formula & space group & system & theory & bandgap of the HSE06 calculation used as input to G0W0 [eV] \\
\hline
triclinic Ni$_3$Cr$_4$NbO$_{12}$ & P1 & start: HSE06 & DFT (HSE06) & 2.09 \\
InMoO3 & R-3 & start: HSE06 & DFT (HSE06) & 1.91 \\
orthorhombic K$_2$Fe$_3$O$_4$ & Ibam & start: HSE06 & DFT (HSE06) & 1.46 \\
rhombohedral Ti$_8$O$_{13}$ & R$\bar{3}$ & - & DFT (HSE06) & 1.84 \\
tetragonal MgNi$_2$O$_4$ & I4$_1$/amd & - & DFT (HSE06) & 1.80 \\